Computed values

AgSbS$_3$ [No. 148] was studied in r2SCAN+rVV10, where its electron DOS mass m$_{de}$ equals 0.15 m_e, its effective density of states for electrons at T = 300 K equals 1.5e+18 cm^-3, its ΔE to next CB equals 0.57 eV, its hole effective mass equals 0.84 m_e, its m*$_{DOS}$,h equals 3.7 m_e and its effective DOS N$_v$ (T = 300 K) equals 1.8e+20 cm^-3.

K$_2$Ca$_2$BiSb [No. 99] was studied in r2SCAN+rVV10, where its electron DOS mass m$_{de}$ equals 0.36 m_e, its effective density of states for electrons at T = 300 K equals 5.3e+18 cm^-3, its ΔE to next CB equals 0.08 eV, its hole effective mass equals 3.8 m_e, its m*$_{DOS}$,h equals 8.5 m_e and its effective DOS N$_v$ (T = 300 K) equals 6.2e+20 cm^-3.

Within r²SCAN, Li6SeBr2Cl2 [C2/m] is found to have an electron DOS mass m$_{de}$ of 0.47 m_e, an effective density of states for electrons at T = 300 K of 8.1e+18 cm^-3, a ΔE to next CB of 1.66 eV, a hole effective mass of 4.7 m_e, a m*$_{DOS}$,h of 6.8 m_e and an effective DOS N$_v$ (T = 300 K) of 4.5e+20 cm^-3.

Within r²SCAN, RuAsSe [P21/c] is found to have an electron DOS mass m$_{de}$ of 2.0 m_e, an effective density of states for electrons at T = 300 K of 7e+19 cm^-3, a ΔE to next CB of 0.27 eV, a hole effective mass of 1.1 m_e, a m*$_{DOS}$,h of 1.9 m_e and an effective DOS N$_v$ (T = 300 K) of 6.3e+19 cm^-3.

La$_3$ScS$_6$ [No. 148] was studied in r2SCAN+rVV10, where its electron DOS mass m$_{de}$ equals 6.5 m_e, its effective density of states for electrons at T = 300 K equals 4.1e+20 cm^-3, its ΔE to next CB equals 0.00 eV, its hole effective mass equals 3.3 m_e, its m*$_{DOS}$,h equals 9.7 m_e and its effective DOS N$_v$ (T = 300 K) equals 7.6e+20 cm^-3.

RbBi$_2$Br$_7$ [No. 2] was studied in r2SCAN+rVV10, where its electron DOS mass m$_{de}$ equals 3.9 m_e, its effective density of states for electrons at T = 300 K equals 2e+20 cm^-3, its ΔE to next CB equals 0.00 eV, its hole effective mass equals 4.8 m_e, its m*$_{DOS}$,h equals 4.7 m_e and its effective DOS N$_v$ (T = 300 K) equals 2.6e+20 cm^-3.

K$_4$HgAs$_2$ [No. 166] was studied in r2SCAN+rVV10, where its electron DOS mass m$_{de}$ equals 0.28 m_e, its effective density of states for electrons at T = 300 K equals 3.8e+18 cm^-3, its ΔE to next CB equals 1.75 eV, its hole effective mass equals 3.6 m_e, its m*$_{DOS}$,h equals 8.8 m_e and its effective DOS N$_v$ (T = 300 K) equals 6.6e+20 cm^-3.

Within r2SCAN+rVV10, Cs$_2$RbMg$_2$Br$_7$ [No. 139] is found to have an electron DOS mass m$_{de}$ of 0.45 m_e, an effective density of states for electrons at T = 300 K of 7.7e+18 cm^-3, a ΔE to next CB of 0.85 eV, a hole effective mass of 4.8 m_e, a m*$_{DOS}$,h of 14 m_e and an effective DOS N$_v$ (T = 300 K) of 1.3e+21 cm^-3.

Ce2NCl3 [Ibam] was studied in r2SCAN+U, where its electron DOS mass m$_{de}$ equals 43 m_e, its effective density of states for electrons at T = 300 K equals 7.1e+21 cm^-3, its CB1–CB2 separation within the CBM spin channel equals 0.00 eV, its m*$_{DOS}$,h equals 49 m_e, its effective DOS N$_v$ (T = 300 K) equals 8.7e+21 cm^-3 and its splitting between the top valence band and the next same-spin band equals 0.00 eV.

Within r2SCAN+U+rVV10, KTlFe2Br8 [P-1] is found to have an electron DOS mass m$_{de}$ of 7.3 m_e, an effective density of states for electrons at T = 300 K of 5e+20 cm^-3, a CB1–CB2 separation within the CBM spin channel of 0.00 eV, a hole effective mass of 4.4 m_e, a m*$_{DOS}$,h of 6.4 m_e and an effective DOS N$_v$ (T = 300 K) of 4.1e+20 cm^-3.

Within r2SCAN+U, GaMoO$_3$ [No. 15] is found to have an electron DOS mass m$_{de}$ of 0.44 m_e, an effective density of states for electrons at T = 300 K of 7.2e+18 cm^-3, a CB1–CB2 separation within the CBM spin channel of 0.92 eV, a hole effective mass of 8.6 m_e, a m*$_{DOS}$,h of 8.6 m_e and an effective DOS N$_v$ (T = 300 K) of 6.3e+20 cm^-3.

Tl$_2$V$_5$O$_{13}$ [No. 107] was studied in r2SCAN+U, where its electron DOS mass m$_{de}$ equals 5.8 m_e, its effective density of states for electrons at T = 300 K equals 3.5e+20 cm^-3, its CB1–CB2 separation within the CBM spin channel equals 0.12 eV, its hole effective mass equals 42 m_e, its m*$_{DOS}$,h equals 14 m_e and its effective DOS N$_v$ (T = 300 K) equals 1.4e+21 cm^-3.

Within r²SCAN, Sr2MgWO6 [P21/c] is found to have an electron DOS mass m$_{de}$ of 2.6 m_e, an effective density of states for electrons at T = 300 K of 1.1e+20 cm^-3, a ΔE to next CB of 0.00 eV, a hole effective mass of 2.5 m_e, a m*$_{DOS}$,h of 6.9 m_e and an effective DOS N$_v$ (T = 300 K) of 4.5e+20 cm^-3.

SrAl$_2$O$_4$ [No. 173] was studied in r²SCAN, where its electron DOS mass m$_{de}$ equals 0.43 m_e, its effective density of states for electrons at T = 300 K equals 7.2e+18 cm^-3, its ΔE to next CB equals 2.03 eV, its hole effective mass equals 4.8 m_e, its m*$_{DOS}$,h equals 4.5 m_e and its effective DOS N$_v$ (T = 300 K) equals 2.4e+20 cm^-3.

KLiVF$_6$ [No. 5] was studied in r2SCAN+U, where its electron DOS mass m$_{de}$ equals 29 m_e, its effective density of states for electrons at T = 300 K equals 4e+21 cm^-3, its CB1–CB2 separation within the CBM spin channel equals 0.00 eV, its opposite-spin CB edge relative to the overall CB minimum equals 0.73 eV, its hole effective mass equals 38 m_e and its m*$_{DOS}$,h equals 18 m_e.

CrW2TeO12 [P1] was studied in r²SCAN, where its electron DOS mass m$_{de}$ equals 5.8 m_e, its effective density of states for electrons at T = 300 K equals 3.5e+20 cm^-3, its ΔE to next CB equals 0.19 eV, its hole effective mass equals 3.7 m_e, its m*$_{DOS}$,h equals 3.9 m_e and its effective DOS N$_v$ (T = 300 K) equals 1.9e+20 cm^-3.

Within r²SCAN, BeP$_2$O$_6$ [No. 14] is found to have an electron DOS mass m$_{de}$ of 0.57 m_e, an effective density of states for electrons at T = 300 K of 1.1e+19 cm^-3, a ΔE to next CB of 0.74 eV, a hole effective mass of 14 m_e, a m*$_{DOS}$,h of 17 m_e and an effective DOS N$_v$ (T = 300 K) of 1.8e+21 cm^-3.

Within r2SCAN+U, U(PO$_4$)Cl [No. 63] is found to have an electron DOS mass m$_{de}$ of 6.7 m_e, an effective density of states for electrons at T = 300 K of 4.4e+20 cm^-3, a CB1–CB2 separation within the CBM spin channel of 0.00 eV, an opposite-spin CB edge relative to the overall CB minimum of 0.96 eV, a hole effective mass of 7.3 m_e and a m*$_{DOS}$,h of 7.0 m_e.

K3LaBi2O6 [P-3m1] was studied in r²SCAN, where its electron DOS mass m$_{de}$ equals 1.5 m_e, its effective density of states for electrons at T = 300 K equals 4.6e+19 cm^-3, its ΔE to next CB equals 0.74 eV, its hole effective mass equals 3.6 m_e, its m*$_{DOS}$,h equals 10 m_e and its effective DOS N$_v$ (T = 300 K) equals 8.1e+20 cm^-3.

Ba$_2$VO$_2$F$_5$ [No. 2] was studied in r²SCAN, where its electron DOS mass m$_{de}$ equals 23 m_e, its effective density of states for electrons at T = 300 K equals 2.9e+21 cm^-3, its ΔE to next CB equals 0.00 eV, its hole effective mass equals 31 m_e, its m*$_{DOS}$,h equals 19 m_e and its effective DOS N$_v$ (T = 300 K) equals 2e+21 cm^-3.

Within r2SCAN+U, RbMgCrF$_6$ [No. 74] is found to have an electron DOS mass m$_{de}$ of 4.2 m_e, an effective density of states for electrons at T = 300 K of 2.2e+20 cm^-3, a CB1–CB2 separation within the CBM spin channel of 0.83 eV, an opposite-spin CB edge relative to the overall CB minimum of 1.19 eV, a hole effective mass of 11 m_e and a m*$_{DOS}$,h of 8.7 m_e.

Nd$_7$VO$_4$Se$_8$ [No. 55] was studied in r²SCAN, where its electron DOS mass m$_{de}$ equals 5.4 m_e, its effective density of states for electrons at T = 300 K equals 3.1e+20 cm^-3, its CB1–CB2 separation within the CBM spin channel equals 0.00 eV, its opposite-spin CB edge relative to the overall CB minimum equals 0.39 eV, its hole effective mass equals 19 m_e and its m*$_{DOS}$,h equals 7.8 m_e.

Within r2SCAN+rVV10, Rb$_2$LiInP$_2$ [No. 72] is found to have an electron DOS mass m$_{de}$ of 0.22 m_e, an effective density of states for electrons at T = 300 K of 2.6e+18 cm^-3, a ΔE to next CB of 0.04 eV, a hole effective mass of 0.91 m_e, a m*$_{DOS}$,h of 1.2 m_e and an effective DOS N$_v$ (T = 300 K) of 3.2e+19 cm^-3.

Within r²SCAN, Li$_5$AlSi$_2$O$_8$ [No. 5] is found to have an electron DOS mass m$_{de}$ of 0.55 m_e, an effective density of states for electrons at T = 300 K of 1e+19 cm^-3, a ΔE to next CB of 3.13 eV, a hole effective mass of 5.8 m_e, a m*$_{DOS}$,h of 7.7 m_e and an effective DOS N$_v$ (T = 300 K) of 5.4e+20 cm^-3.